Computed values

Crystal, Space group, Case, Functional, Calculated bandgap energy [eV]
(100)-oriented ScCuSSe surface, C2/m, d_slab = 6.2 Å, DFT-HSE06, 1.7
(010)-oriented ordered Hg0.2Zn0.8S0.6Te0.4 surface, Cm, d_slab = 6.1 Å, DFT-PBEsol, 1.7
(11-20)-oriented Ti2Ru4PtAl3 surface, R3m, d_slab = 4.3 Å, HSE12, 0.0
Cu3SbTeS3, Cm, -, DFT-r2SCAN, 0.0